low-density non-crystalline InGaZnO4 (mass density 5.24 g/cm³), In atom (neighbours O at 2.04, 2.11, 2.13, 2.27 and 2.35 Å; nearest metal Zn at 2.83 Å; 4.79 Å from the defect) at an O vacancy (charge +1; the missing O was bonded to 2 Ga and 2 Zn; nearest metals Ga at 1.7 Å, Zn at 2.1 Å, Zn at 2.3 Å, Ga at 2.6 Å and Zn at 3.5 Å) / LAK on r2SCAN geometries (remark: not checked against measurements; a learned potential made the glass; the structure isn't a minimum in HSE06; the isotropic part lacks core polarization; this form is never the stable one in HSE06) / isotropic ¹¹⁵In hyperfine coupling 83.8 MHz / principal ¹¹⁵In hyperfine value (smallest in size) 82.1 MHz / principal ¹¹⁵In hyperfine value (middle in size) 82.3 MHz / principal ¹¹⁵In hyperfine value (largest in size) 86.9 MHz
In2O3 in the amorphous state, In atom (neighbours O at 2.07, 2.11, 2.12 and 2.27 Å; nearest metal In at 3.04 Å; 2.11 Å from the defect) at an O vacancy (charge +1; the missing O was bonded to 3 In; nearest metals In at 2.0 Å, In at 2.1 Å, In at 2.5 Å, In at 3.4 Å and In at 3.7 Å) / HSE06 on r2SCAN geometries (remark: not checked against measurements; a learned potential made the glass; this method's Ga and In couplings were 30 to 70% too small in two measured radicals; the isotropic part lacks core polarization; this form is never the stable one in HSE06) / isotropic ¹¹⁵In hyperfine coupling 1170 MHz / principal ¹¹⁵In hyperfine value (smallest in size) 1105 MHz / principal ¹¹⁵In hyperfine value (middle in size) 1108 MHz / principal ¹¹⁵In hyperfine value (largest in size) 1297 MHz
amorphous In-Ga-Zn oxide (In:Ga:Zn = 5:1:6), In atom (neighbours O at 2.13, 2.14, 2.14, 2.15 and 2.38 Å; nearest metal In at 3.06 Å; 2.05 Å from the defect) at an O vacancy (charge +1; the missing O was bonded to 2 In and 2 Zn; nearest metals In at 1.7 Å, In at 2.1 Å, Zn at 2.4 Å, Zn at 2.7 Å and Zn at 2.9 Å) / LAK on r2SCAN geometries (remark: not checked against measurements; a learned potential made the glass; it may ionize in a larger cell; the isotropic part lacks core polarization; this form is never the stable one in HSE06) / isotropic ¹¹⁵In hyperfine coupling 646 MHz / principal ¹¹⁵In hyperfine value (smallest in size) 613 MHz / principal ¹¹⁵In hyperfine value (middle in size) 615 MHz / principal ¹¹⁵In hyperfine value (largest in size) 712 MHz